zinc-blende ZnSe by DFT-PBE => calculated smallest direct gap 1.139 eV [expt.: band gap 2.7 eV (p-type)]